First-principles data

RPBE on r²SCAN geometries gives a platinum interstitial defect (Pt_i) in hafnium(IV) carbide (Fm-3m, cubic) (remark: not checked against measurements; it pushes an atom of C off its site) an E_sol(Pt) vs. bulk Pt of 6.66 eV.